Relaxed structures from a DFT study of Me-amd adsorbed on Ru(10-15) precovered with 23.6 B per nm²

They can include metastable forms and reference structures, such as a clean host or a free molecule. Learned potentials proposed many of the starting structures, and made any amorphous part.

A slab (B40Ru100), relaxed in rev-vdW-DF2 with the first 50 atoms held:
140
Lattice="14.2115 0 0 -6.4626 11.9131 0 0 0 22.5" pbc="T T F"
Ru 7.378 0.919 6
Ru 6.086 3.301 6
Ru 4.793 5.684 6
Ru 3.501 8.067 6
Ru 2.208 10.449 6
Ru 0.273 0.148 6.134
Ru -1.02 2.53 6.134
Ru -2.312 4.913 6.134
Ru -3.605 7.296 6.134
Ru -4.897 9.678 6.134
Ru 4.793 1.058 6.804
Ru 3.501 3.441 6.804
Ru 2.208 5.824 6.804
Ru 0.916 8.206 6.804
Ru -0.377 10.589 6.804
Ru 11.899 0.287 6.937
Ru 10.607 2.67 6.937
Ru 9.314 5.053 6.937
Ru 8.022 7.435 6.937
Ru 6.729 9.818 6.937
Ru 2.208 1.198 7.607
Ru 0.916 3.581 7.607
Ru -0.377 5.963 7.607
Ru -1.669 8.346 7.607
Ru -2.962 10.729 7.607
Ru 9.314 0.427 7.741
Ru 8.022 2.81 7.741
Ru 6.729 5.192 7.741
Ru 5.437 7.575 7.741
Ru 4.144 9.957 7.741
Ru -0.377 1.338 8.411
Ru -1.669 3.72 8.411
Ru -2.962 6.103 8.411
Ru -4.254 8.485 8.411
Ru -5.547 10.868 8.411
Ru 6.729 0.567 8.544
Ru 5.437 2.949 8.544
Ru 4.144 5.332 8.544
Ru 2.852 7.714 8.544
Ru 1.559 10.097 8.544
Ru 11.25 1.477 9.214
Ru 9.957 3.86 9.214
Ru 8.665 6.242 9.214
Ru 7.372 8.625 9.214
Ru 6.08 11.008 9.214
Ru 4.144 0.706 9.348
Ru 2.852 3.089 9.348
Ru 1.559 5.471 9.348
Ru 0.267 7.854 9.348
Ru -1.026 10.237 9.348
Ru 8.631 1.618 9.944
Ru 7.371 3.994 10.002
Ru 6.043 6.39 10.013
Ru 4.756 8.753 10.035
Ru 3.485 11.136 9.994
Ru 0.266 3.228 10.122
Ru -1.048 5.59 10.128
Ru -2.345 7.975 10.131
Ru -3.622 10.38 10.124
Ru 1.544 0.847 10.152
Ru 6.045 1.741 10.814
Ru 4.839 4.187 10.823
Ru 0.924 11.284 10.758
Ru 11.848 3.364 10.948
Ru 3.505 6.524 10.905
Ru 2.204 8.925 10.896
Ru 8.029 10.468 10.925
Ru 13.171 1 10.951
Ru 10.555 5.7 10.992
Ru 9.276 8.136 10.984
Ru 10.562 1.135 11.639
Ru 3.487 1.85 11.636
Ru 0.835 6.586 11.565
Ru 6.705 8.295 11.636
Ru -0.455 8.993 11.64
Ru -1.663 11.383 11.583
Ru 9.336 3.434 11.728
Ru 2.144 4.285 11.65
Ru 8.011 5.904 11.68
Ru 5.418 10.677 11.668
B 7.823 1.48 11.924
Ru -1.664 6.803 12.434
Ru -2.999 9.18 12.418
Ru 0.915 2.039 12.482
Ru -0.397 4.351 12.486
Ru 6.849 3.585 12.641
B 4.004 4.881 12.647
B 2.516 7.631 12.576
B 0.935 10.234 12.646
Ru 2.921 10.976 12.572
Ru -4.2 11.636 12.562
B 4.842 3.139 12.729
Ru 5.704 6.18 13.013
Ru 4.324 8.71 12.983
Ru 7.381 11.715 13.145
Ru 12.422 1.924 13.306
Ru 5.572 1.18 13.417
B 8.99 4.826 13.439
Ru 9.799 6.89 13.424
Ru 11.122 4.39 13.477
B 7.645 7.358 13.51
Ru 8.376 9.335 13.49
B 3.558 1.029 13.71
B 10.425 2.295 13.736
B -2.415 11.111 13.705
B 10.615 0.516 13.756
Ru 8.494 1.329 13.813
Ru 0.566 7.853 13.829
B 6.308 8.375 13.769
B 6.076 10.095 13.803
B 1.413 4.343 13.897
Ru 2.761 6.008 13.905
Ru 3.172 3.204 13.979
B 7.657 5.738 13.981
B 1.99 1.277 14.214
B 0.38 5.806 14.23
Ru -0.458 10.361 14.193
B 9.263 3.346 14.318
B 2.642 8.165 14.331
B 4.422 10.701 14.324
B 1.633 10.977 14.279
B 4.588 4.837 14.425
B -2.449 7.958 14.371
B -3.993 8.703 14.428
B -1.371 3.511 14.474
B 6.256 4.687 14.537
B -2.642 6.253 14.478
B -5.191 11.492 14.511
B 6.917 0.274 14.614
B 7.821 4.128 14.581
B -1.313 5.228 14.559
B 3.066 9.852 14.597
B -4.075 10.35 14.573
B 5.645 11.762 14.627
B -1.115 6.938 14.652
B -2.574 9.629 14.659
B 0.498 1.085 14.81
B 0.033 4.246 14.779
B 1.482 9.36 14.876
B 13.179 0.913 15.144

A slab (B40Ru100), relaxed in rev-vdW-DF2 with the first 50 atoms held:
140
Lattice="14.2115 0 0 -6.4626 11.9131 0 0 0 22.5" pbc="T T F"
Ru 7.378 0.919 6
Ru 6.086 3.301 6
Ru 4.793 5.684 6
Ru 3.501 8.067 6
Ru 2.208 10.449 6
Ru 0.273 0.148 6.134
Ru -1.02 2.53 6.134
Ru -2.312 4.913 6.134
Ru -3.605 7.296 6.134
Ru -4.897 9.678 6.134
Ru 4.793 1.058 6.804
Ru 3.501 3.441 6.804
Ru 2.208 5.824 6.804
Ru 0.916 8.206 6.804
Ru -0.377 10.589 6.804
Ru 11.899 0.287 6.937
Ru 10.607 2.67 6.937
Ru 9.314 5.053 6.937
Ru 8.022 7.435 6.937
Ru 6.729 9.818 6.937
Ru 2.208 1.198 7.607
Ru 0.916 3.581 7.607
Ru -0.377 5.963 7.607
Ru -1.669 8.346 7.607
Ru -2.962 10.729 7.607
Ru 9.314 0.427 7.741
Ru 8.022 2.81 7.741
Ru 6.729 5.192 7.741
Ru 5.437 7.575 7.741
Ru 4.144 9.957 7.741
Ru -0.377 1.338 8.411
Ru -1.669 3.72 8.411
Ru -2.962 6.103 8.411
Ru -4.254 8.485 8.411
Ru -5.547 10.868 8.411
Ru 6.729 0.567 8.544
Ru 5.437 2.949 8.544
Ru 4.144 5.332 8.544
Ru 2.852 7.714 8.544
Ru 1.559 10.097 8.544
Ru 11.25 1.477 9.214
Ru 9.957 3.86 9.214
Ru 8.665 6.242 9.214
Ru 7.372 8.625 9.214
Ru 6.08 11.008 9.214
Ru 4.144 0.706 9.348
Ru 2.852 3.089 9.348
Ru 1.559 5.471 9.348
Ru 0.267 7.854 9.348
Ru -1.026 10.237 9.348
Ru 8.667 1.623 9.952
Ru 7.383 3.979 9.988
Ru 6.044 6.351 9.98
Ru 4.745 8.769 10.024
Ru 3.487 11.143 10.007
Ru 1.548 0.834 10.098
Ru 0.293 3.202 10.094
Ru -1.065 5.643 10.106
Ru -2.335 7.969 10.139
Ru -3.594 10.379 10.107
Ru 0.92 11.309 10.738
Ru 6.042 1.708 10.839
Ru 4.833 4.193 10.83
Ru 2.226 8.917 10.837
Ru 11.853 3.35 10.948
Ru 3.495 6.537 10.886
Ru 8.004 10.46 10.932
Ru 13.173 0.998 10.97
Ru 10.561 5.716 11.017
Ru 9.217 8.085 10.985
Ru 3.47 1.829 11.625
Ru 2.163 4.297 11.611
Ru 0.849 6.608 11.597
Ru 6.611 8.207 11.628
Ru -1.651 11.382 11.646
Ru 10.628 1.16 11.683
Ru 7.985 5.858 11.701
Ru -0.407 9.014 11.72
Ru 5.405 10.684 11.714
Ru 9.37 3.445 11.754
B 7.931 1.502 11.905
Ru -0.42 4.377 12.293
Ru 0.953 2.033 12.397
Ru -3.117 9.156 12.374
Ru -4.233 11.547 12.423
Ru 6.829 3.488 12.603
Ru -1.643 6.778 12.571
Ru 2.841 11.044 12.603
B 4.726 3.199 12.699
B 3.948 4.923 12.672
B 2.256 7.82 12.669
B 0.758 10.591 12.664
Ru 4.186 8.693 12.984
Ru 5.669 6.126 13.139
Ru 7.472 11.676 13.129
Ru 8.335 9.227 13.328
Ru 12.653 2.041 13.445
B 9.076 4.835 13.449
Ru 11.256 4.464 13.46
Ru 9.696 6.885 13.5
B 7.574 7.25 13.556
Ru 5.156 1.319 13.677
B 10.642 2.373 13.721
B 1.245 4.331 13.736
B 6.233 8.294 13.747
B -1.432 8.666 13.728
B -2.505 11.311 13.73
B 10.68 0.588 13.805
B 3.053 1.078 13.831
Ru 8.66 1.485 13.827
B 6.047 10.003 13.76
Ru 2.593 6.032 13.886
Ru 3.059 3.298 14.024
B 7.561 5.531 13.959
B 0.315 5.783 13.994
Ru 0.52 7.868 14.005
B 5.689 11.679 14.071
Ru -0.502 10.582 14.227
B 9.513 3.436 14.284
B 4.417 10.689 14.297
B 1.539 11.247 14.314
B 0.251 1.297 14.415
B -0.472 4.075 14.438
B 4.55 4.726 14.434
B 2.531 8.315 14.377
B -2.832 7.933 14.499
B -4.202 8.86 14.475
B -2.669 9.669 14.549
B -4.283 10.51 14.531
B 1.532 0.091 14.553
B 6.877 0.709 14.62
B 6.756 2.54 14.558
B 7.9 3.917 14.564
B 6.264 4.398 14.591
B -1.284 5.501 14.609
B -2.693 6.285 14.577
B 3 9.993 14.612
B 0.73 2.925 14.684
B 1.835 1.712 14.899
B 1.409 9.573 14.895

A slab (B40Ru100), relaxed in rev-vdW-DF2 with the first 50 atoms held:
140
Lattice="14.2115 0 0 -6.4626 11.9131 0 0 0 22.5" pbc="T T F"
Ru 7.378 0.919 6
Ru 6.086 3.301 6
Ru 4.793 5.684 6
Ru 3.501 8.067 6
Ru 2.208 10.449 6
Ru 0.273 0.148 6.134
Ru -1.02 2.53 6.134
Ru -2.312 4.913 6.134
Ru -3.605 7.296 6.134
Ru -4.897 9.678 6.134
Ru 4.793 1.058 6.804
Ru 3.501 3.441 6.804
Ru 2.208 5.824 6.804
Ru 0.916 8.206 6.804
Ru -0.377 10.589 6.804
Ru 11.899 0.287 6.937
Ru 10.607 2.67 6.937
Ru 9.314 5.053 6.937
Ru 8.022 7.435 6.937
Ru 6.729 9.818 6.937
Ru 2.208 1.198 7.607
Ru 0.916 3.581 7.607
Ru -0.377 5.963 7.607
Ru -1.669 8.346 7.607
Ru -2.962 10.729 7.607
Ru 9.314 0.427 7.741
Ru 8.022 2.81 7.741
Ru 6.729 5.192 7.741
Ru 5.437 7.575 7.741
Ru 4.144 9.957 7.741
Ru -0.377 1.338 8.411
Ru -1.669 3.72 8.411
Ru -2.962 6.103 8.411
Ru -4.254 8.485 8.411
Ru -5.547 10.868 8.411
Ru 6.729 0.567 8.544
Ru 5.437 2.949 8.544
Ru 4.144 5.332 8.544
Ru 2.852 7.714 8.544
Ru 1.559 10.097 8.544
Ru 11.25 1.477 9.214
Ru 9.957 3.86 9.214
Ru 8.665 6.242 9.214
Ru 7.372 8.625 9.214
Ru 6.08 11.008 9.214
Ru 4.144 0.706 9.348
Ru 2.852 3.089 9.348
Ru 1.559 5.471 9.348
Ru 0.267 7.854 9.348
Ru -1.026 10.237 9.348
Ru 8.645 1.624 9.934
Ru 7.381 3.997 9.977
Ru 6.045 6.372 9.99
Ru 4.751 8.759 10.033
Ru 3.478 11.135 9.988
Ru 1.544 0.839 10.12
Ru 0.26 3.246 10.104
Ru -1.053 5.593 10.133
Ru -2.353 7.979 10.137
Ru -3.615 10.386 10.133
Ru 4.831 4.2 10.785
Ru 0.906 11.277 10.758
Ru 13.164 0.992 10.921
Ru 6.073 1.725 10.858
Ru 3.511 6.528 10.903
Ru 2.217 8.926 10.869
Ru 8.034 10.457 10.923
Ru 11.866 3.342 10.982
Ru 10.557 5.697 10.998
Ru 9.279 8.125 10.998
Ru 10.563 1.143 11.638
Ru 3.491 1.831 11.635
Ru 0.835 6.587 11.588
Ru 6.654 8.245 11.625
Ru -0.449 8.995 11.636
Ru -1.654 11.377 11.616
Ru 2.151 4.284 11.657
Ru 8.011 5.895 11.698
Ru 5.38 10.682 11.681
Ru 9.342 3.434 11.756
B 7.944 1.266 11.901
Ru 0.916 2.028 12.378
Ru -1.671 6.812 12.445
Ru -3.013 9.189 12.443
Ru -0.367 4.36 12.512
B 4.777 3.186 12.62
Ru 6.83 3.64 12.596
B 4.012 4.911 12.644
B 2.469 7.672 12.573
Ru 2.847 11.024 12.597
Ru -4.215 11.646 12.62
B 0.824 10.334 12.69
Ru 4.266 8.719 12.978
Ru 5.705 6.185 13.119
Ru 7.414 11.606 13.08
Ru 8.43 9.255 13.347
Ru 12.521 1.867 13.431
B 9.046 4.837 13.428
Ru 11.209 4.389 13.474
Ru 9.804 6.879 13.463
B 7.646 7.312 13.516
Ru 5.517 1.357 13.585
B 10.49 2.304 13.684
B -2.467 11.157 13.738
B 10.592 0.562 13.789
B 3.487 1.077 13.771
Ru 0.523 7.933 13.836
B 6.309 8.352 13.754
B 6.041 10.034 13.795
Ru 8.479 1.427 13.869
B 1.435 4.382 13.901
Ru 2.757 6.057 13.899
Ru 3.208 3.262 13.989
B 7.616 5.656 13.994
B 5.637 11.694 14.101
B 1.898 1.409 14.213
B 0.388 5.872 14.196
Ru -0.521 10.48 14.237
B 0.239 1.247 14.307
B 9.412 3.401 14.262
B 2.594 8.21 14.342
B 4.392 10.669 14.322
B 1.571 11.059 14.313
B 4.555 4.896 14.449
B -2.527 8.005 14.425
B 6.669 2.82 14.546
B -1.263 3.508 14.511
B -2.639 6.274 14.502
B -4.06 8.765 14.455
B 7.886 4.057 14.598
B 6.268 4.589 14.609
B -1.29 5.273 14.57
B 3.013 9.901 14.601
B -5.261 11.716 14.614
B 6.881 0.368 14.7
B -1.144 7.013 14.658
B -2.674 9.703 14.689
B -4.258 10.425 14.661
B 0.083 4.346 14.826
B 1.437 9.419 14.895

A slab (B40Ru100), relaxed in rev-vdW-DF2 with the first 50 atoms held:
140
Lattice="14.2115 0 0 -6.4626 11.9131 0 0 0 22.5" pbc="T T F"
Ru 7.378 0.919 6
Ru 6.086 3.301 6
Ru 4.793 5.684 6
Ru 3.501 8.067 6
Ru 2.208 10.449 6
Ru 0.273 0.148 6.134
Ru -1.02 2.53 6.134
Ru -2.312 4.913 6.134
Ru -3.605 7.296 6.134
Ru -4.897 9.678 6.134
Ru 4.793 1.058 6.804
Ru 3.501 3.441 6.804
Ru 2.208 5.824 6.804
Ru 0.916 8.206 6.804
Ru -0.377 10.589 6.804
Ru 11.899 0.287 6.937
Ru 10.607 2.67 6.937
Ru 9.314 5.053 6.937
Ru 8.022 7.435 6.937
Ru 6.729 9.818 6.937
Ru 2.208 1.198 7.607
Ru 0.916 3.581 7.607
Ru -0.377 5.963 7.607
Ru -1.669 8.346 7.607
Ru -2.962 10.729 7.607
Ru 9.314 0.427 7.741
Ru 8.022 2.81 7.741
Ru 6.729 5.192 7.741
Ru 5.437 7.575 7.741
Ru 4.144 9.957 7.741
Ru -0.377 1.338 8.411
Ru -1.669 3.72 8.411
Ru -2.962 6.103 8.411
Ru -4.254 8.485 8.411
Ru -5.547 10.868 8.411
Ru 6.729 0.567 8.544
Ru 5.437 2.949 8.544
Ru 4.144 5.332 8.544
Ru 2.852 7.714 8.544
Ru 1.559 10.097 8.544
Ru 11.25 1.477 9.214
Ru 9.957 3.86 9.214
Ru 8.665 6.242 9.214
Ru 7.372 8.625 9.214
Ru 6.08 11.008 9.214
Ru 4.144 0.706 9.348
Ru 2.852 3.089 9.348
Ru 1.559 5.471 9.348
Ru 0.267 7.854 9.348
Ru -1.026 10.237 9.348
Ru 8.646 1.641 9.924
Ru 7.373 3.989 10.002
Ru 6.044 6.371 9.985
Ru 4.739 8.777 10.029
Ru 3.477 11.129 9.991
Ru 1.53 0.843 10.107
Ru 0.252 3.22 10.134
Ru -1.063 5.601 10.146
Ru -2.339 7.967 10.131
Ru -3.584 10.383 10.113
Ru 0.91 11.291 10.734
Ru 4.841 4.192 10.803
Ru 2.226 8.913 10.825
Ru 13.183 0.97 10.939
Ru 6.08 1.732 10.871
Ru 3.498 6.545 10.892
Ru 8.003 10.46 10.937
Ru 11.871 3.351 10.981
Ru 10.539 5.698 11.009
Ru 9.231 8.084 10.975
Ru 10.546 1.15 11.636
Ru 3.456 1.817 11.618
Ru 2.142 4.261 11.593
Ru 0.837 6.582 11.623
Ru 6.618 8.245 11.613
Ru 9.318 3.463 11.725
Ru 7.959 5.865 11.677
Ru -0.423 8.993 11.696
Ru 5.404 10.698 11.711
Ru -1.645 11.388 11.675
B 8.045 1.184 11.867
Ru 0.979 2.048 12.418
Ru -3.107 9.148 12.379
Ru -4.231 11.53 12.4
B 4.935 2.989 12.536
Ru -0.363 4.359 12.508
B 3.922 5.074 12.524
Ru -1.655 6.773 12.528
Ru 2.812 11.043 12.595
Ru 6.862 3.672 12.682
B 2.238 7.867 12.657
B 0.712 10.579 12.662
Ru 4.201 8.717 12.993
Ru 5.698 6.159 13.097
Ru 7.511 11.662 13.158
Ru 8.328 9.202 13.329
Ru 12.557 1.897 13.387
Ru 11.191 4.44 13.469
B 10.559 2.315 13.578
Ru 9.68 6.811 13.554
B 7.561 7.234 13.557
B -1.444 8.632 13.725
B 10.658 0.544 13.75
Ru 5.136 1.254 13.808
Ru 8.586 1.481 13.824
B 6.23 8.283 13.756
B 6.072 10.004 13.753
B -2.536 11.277 13.765
B 2.994 1.053 13.902
Ru 3.114 3.281 13.914
B 7.625 5.49 13.86
Ru 2.689 6.079 13.868
Ru 0.537 7.88 13.976
B 0.479 5.798 14.073
B 5.694 11.677 14.095
B 9.516 3.37 14.242
B 5.324 3.395 14.321
B 4.493 4.928 14.309
Ru -0.504 10.537 14.252
B 4.412 10.678 14.266
B 1.533 11.204 14.32
B 0.169 1.412 14.386
B -1.284 3.583 14.441
B 9.174 4.946 14.352
B 2.559 8.308 14.382
B 1.506 4.41 14.519
B -1.254 5.422 14.479
B -2.643 6.299 14.528
B -4.217 8.855 14.479
B -4.343 10.531 14.512
B 1.521 0.162 14.579
B 7.897 3.799 14.597
B -2.844 7.926 14.558
B -2.685 9.648 14.558
B 2.997 9.99 14.615
B 6.882 0.625 14.685
B 1.72 1.86 14.655
B 6.78 2.498 14.761
B 1.42 9.546 14.915
B -0.028 4.466 14.983

A slab (B40C4H9N2Ru100), relaxed in rev-vdW-DF2 with the first 50 atoms held:
155
Lattice="14.2115 0 0 -6.4626 11.9131 0 0 0 27.5" pbc="T T F"
Ru 7.378 0.919 6
Ru 6.086 3.301 6
Ru 4.793 5.684 6
Ru 3.501 8.067 6
Ru 2.208 10.449 6
Ru 0.273 0.148 6.134
Ru -1.02 2.53 6.134
Ru -2.312 4.913 6.134
Ru -3.605 7.296 6.134
Ru -4.897 9.678 6.134
Ru 4.793 1.058 6.803
Ru 3.501 3.441 6.803
Ru 2.208 5.824 6.803
Ru 0.916 8.206 6.803
Ru -0.377 10.589 6.803
Ru 11.899 0.287 6.937
Ru 10.607 2.67 6.937
Ru 9.314 5.053 6.937
Ru 8.022 7.435 6.937
Ru 6.729 9.818 6.937
Ru 2.208 1.198 7.607
Ru 0.916 3.581 7.607
Ru -0.377 5.963 7.607
Ru -1.669 8.346 7.607
Ru -2.962 10.729 7.607
Ru 9.314 0.427 7.741
Ru 8.022 2.81 7.741
Ru 6.729 5.192 7.741
Ru 5.437 7.575 7.741
Ru 4.144 9.957 7.741
Ru -0.377 1.338 8.41
Ru -1.669 3.72 8.41
Ru -2.962 6.103 8.41
Ru -4.254 8.485 8.41
Ru -5.547 10.868 8.41
Ru 6.729 0.567 8.544
Ru 5.437 2.949 8.544
Ru 4.144 5.332 8.544
Ru 2.852 7.714 8.544
Ru 1.559 10.097 8.544
Ru 11.25 1.477 9.214
Ru 9.957 3.86 9.214
Ru 8.665 6.242 9.214
Ru 7.372 8.625 9.214
Ru 6.08 11.008 9.214
Ru 4.144 0.706 9.348
Ru 2.852 3.089 9.348
Ru 1.559 5.471 9.348
Ru 0.267 7.854 9.348
Ru -1.026 10.237 9.348
Ru 8.666 1.619 9.955
Ru 7.381 3.978 9.986
Ru 6.042 6.352 9.978
Ru 4.746 8.77 10.026
Ru 3.489 11.14 10.008
Ru 1.554 0.816 10.078
Ru 0.279 3.213 10.082
Ru -1.064 5.641 10.106
Ru -2.341 7.971 10.144
Ru -3.592 10.38 10.109
Ru 0.919 11.31 10.741
Ru 6.041 1.707 10.826
Ru 4.834 4.192 10.833
Ru 2.224 8.913 10.846
Ru 11.853 3.359 10.939
Ru 3.498 6.539 10.889
Ru 13.171 0.987 10.979
Ru 10.556 5.714 11.021
Ru 9.21 8.087 10.992
Ru 8.001 10.471 10.953
Ru 3.436 1.834 11.616
Ru 2.142 4.287 11.598
Ru 0.842 6.612 11.595
Ru 6.609 8.203 11.633
Ru -1.658 11.384 11.646
Ru 10.643 1.161 11.685
Ru 7.98 5.854 11.706
Ru -0.407 9.015 11.722
Ru 5.418 10.698 11.722
Ru 9.372 3.437 11.754
B 7.928 1.487 11.912
Ru 0.929 2.049 12.287
Ru -0.41 4.385 12.293
Ru -3.126 9.165 12.381
Ru -4.245 11.582 12.414
Ru 6.824 3.461 12.595
Ru -1.648 6.778 12.575
Ru 2.848 11.041 12.604
B 4.733 3.165 12.69
B 3.919 4.916 12.657
B 2.282 7.766 12.677
B 0.777 10.568 12.661
Ru 4.189 8.683 12.996
Ru 5.652 6.098 13.145
Ru 7.512 11.73 13.191
Ru 11.256 4.472 13.445
Ru 8.318 9.226 13.351
B 9.07 4.825 13.462
Ru 9.686 6.876 13.505
Ru 12.786 2.074 13.57
B 10.688 2.369 13.62
B 7.563 7.231 13.552
Ru 5.098 1.288 13.696
B 6.225 8.279 13.747
B -1.426 8.652 13.721
B 6.075 10.001 13.743
B -2.52 11.288 13.745
B 10.689 0.585 13.796
Ru 8.671 1.481 13.836
Ru 2.994 3.213 13.944
B 1.196 4.271 13.895
Ru 2.571 5.974 13.915
B 2.977 1.066 13.951
B 7.542 5.498 13.956
Ru 0.526 7.838 14.007
B 0.299 5.737 14.068
B 5.698 11.675 14.051
B 9.54 3.414 14.246
Ru -0.5 10.563 14.218
B 4.424 10.678 14.273
B 1.538 11.24 14.306
B -0.505 4.035 14.439
B 4.501 4.677 14.409
B 2.533 8.298 14.372
B 1.568 0.067 14.523
B 6.733 2.514 14.547
B 0.6 2.727 14.466
B 7.901 3.87 14.537
B -2.826 7.914 14.482
B -4.203 8.835 14.476
B -4.261 10.478 14.546
B 6.862 0.697 14.584
B 6.239 4.356 14.571
B -1.312 5.474 14.631
B -2.709 6.269 14.583
B -2.66 9.645 14.555
B 3.007 9.978 14.606
B 1.41 9.561 14.883
B 0.167 1.099 15.023
B 1.867 1.659 15.219
N -0.162 0.954 16.51
H 11.959 1.138 16.604
H 6.109 11.378 16.635
N 1.981 1.662 16.726
H 3.997 2.147 16.688
C 12.758 0.49 16.996
C 0.848 1.286 17.331
C 3.206 2.018 17.437
H 3.096 2.969 17.982
H 12.711 0.487 18.09
H 3.512 1.224 18.133
C 0.719 1.241 18.82
H 0.589 0.205 19.167
H -0.154 1.819 19.151
H 1.608 1.656 19.303

A slab (B40C4H9N2Ru100), relaxed in rev-vdW-DF2 with the first 50 atoms held:
155
Lattice="14.2115 0 0 -6.4626 11.9131 0 0 0 27.5" pbc="T T F"
Ru 7.378 0.919 6
Ru 6.086 3.301 6
Ru 4.793 5.684 6
Ru 3.501 8.067 6
Ru 2.208 10.449 6
Ru 0.273 0.148 6.134
Ru -1.02 2.53 6.134
Ru -2.312 4.913 6.134
Ru -3.605 7.296 6.134
Ru -4.897 9.678 6.134
Ru 4.793 1.058 6.803
Ru 3.501 3.441 6.803
Ru 2.208 5.824 6.803
Ru 0.916 8.206 6.803
Ru -0.377 10.589 6.803
Ru 11.899 0.287 6.937
Ru 10.607 2.67 6.937
Ru 9.314 5.053 6.937
Ru 8.022 7.435 6.937
Ru 6.729 9.818 6.937
Ru 2.208 1.198 7.607
Ru 0.916 3.581 7.607
Ru -0.377 5.963 7.607
Ru -1.669 8.346 7.607
Ru -2.962 10.729 7.607
Ru 9.314 0.427 7.741
Ru 8.022 2.81 7.741
Ru 6.729 5.192 7.741
Ru 5.437 7.575 7.741
Ru 4.144 9.957 7.741
Ru -0.377 1.338 8.41
Ru -1.669 3.72 8.41
Ru -2.962 6.103 8.41
Ru -4.254 8.485 8.41
Ru -5.547 10.868 8.41
Ru 6.729 0.567 8.544
Ru 5.437 2.949 8.544
Ru 4.144 5.332 8.544
Ru 2.852 7.714 8.544
Ru 1.559 10.097 8.544
Ru 11.25 1.477 9.214
Ru 9.957 3.86 9.214
Ru 8.665 6.242 9.214
Ru 7.372 8.625 9.214
Ru 6.08 11.008 9.214
Ru 4.144 0.706 9.348
Ru 2.852 3.089 9.348
Ru 1.559 5.471 9.348
Ru 0.267 7.854 9.348
Ru -1.026 10.237 9.348
Ru 8.664 1.639 9.961
Ru 7.364 3.978 10.018
Ru 6.055 6.348 10.002
Ru 4.736 8.777 10.017
Ru 3.486 11.133 9.989
Ru 1.555 0.837 10.103
Ru 0.284 3.19 10.082
Ru -1.072 5.647 10.099
Ru -2.341 7.969 10.129
Ru -3.592 10.384 10.101
Ru 0.912 11.292 10.735
Ru 4.848 4.168 10.836
Ru 2.226 8.909 10.822
Ru 6.088 1.742 10.929
Ru 11.833 3.336 10.944
Ru 3.474 6.54 10.879
Ru 8.012 10.468 10.933
Ru 13.192 0.989 10.972
Ru 10.561 5.709 11.007
Ru 9.225 8.083 10.956
Ru 3.493 1.831 11.642
Ru 2.129 4.284 11.585
Ru 0.829 6.609 11.575
Ru 6.62 8.235 11.599
Ru 10.623 1.148 11.66
Ru 8.007 5.872 11.722
Ru -0.394 9.016 11.716
Ru 5.405 10.687 11.725
Ru -1.647 11.385 11.65
Ru 9.328 3.481 11.799
B 8.005 1.216 11.901
Ru -0.437 4.37 12.262
Ru 0.977 2.039 12.433
Ru -3.116 9.149 12.358
Ru -4.22 11.54 12.425
B 3.874 4.972 12.559
Ru -1.659 6.768 12.619
Ru 2.836 11.012 12.575
B 4.73 3.22 12.717
B 2.166 7.888 12.667
B 0.744 10.585 12.665
Ru 6.796 3.562 12.921
Ru 5.619 6.153 12.902
Ru 4.164 8.639 12.971
Ru 7.484 11.651 13.14
Ru 8.353 9.206 13.314
Ru 11.338 4.464 13.443
B 7.553 7.2 13.431
Ru 12.74 2.04 13.497
B 10.716 2.314 13.491
B 8.864 4.761 13.609
Ru 9.681 6.825 13.634
Ru 5.197 1.32 13.716
B 1.163 4.291 13.735
B 6.239 8.227 13.724
B -1.417 8.684 13.668
B 6.066 9.935 13.734
B -2.493 11.318 13.721
B 10.706 0.515 13.755
B 3.083 1.111 13.805
Ru 8.719 1.456 13.818
Ru 2.454 6.041 13.819
Ru 3.055 3.349 14.007
B 0.227 5.773 13.991
Ru 0.495 7.876 14.022
B 5.705 11.609 14.075
B 9.711 3.39 14.179
Ru -0.499 10.586 14.246
B 4.207 5.177 14.332
B 4.428 10.62 14.255
B 1.581 11.183 14.31
B -0.58 4.067 14.399
B -2.786 7.911 14.393
B 2.517 8.29 14.387
B 0.268 1.21 14.483
B 5.775 4.635 14.509
B -4.174 8.839 14.456
B -2.642 9.653 14.531
B -4.238 10.494 14.528
B 1.577 0.078 14.558
B 6.933 0.578 14.634
B 0.576 2.858 14.623
B 8.144 3.516 14.608
B -2.748 6.24 14.64
B 2.998 9.956 14.601
B -1.322 5.532 14.697
B 1.836 1.736 14.848
B 6.835 2.308 14.782
B 8.255 5.938 14.794
B 1.414 9.537 14.927
N 7.326 3.364 15.89
N 7.444 5.772 15.948
C 6.495 4.617 15.959
H 6.134 7.398 16.377
H 7.876 7.715 16.583
C 7.09 6.962 16.723
H 8.699 2.117 16.875
C 7.999 2.922 17.129
H 4.949 3.68 17.094
H 4.859 5.444 17.104
C 5.556 4.596 17.151
H 8.554 3.767 17.56
H 7.258 2.546 17.846
H 7.013 6.726 17.793
H 6.082 4.62 18.117
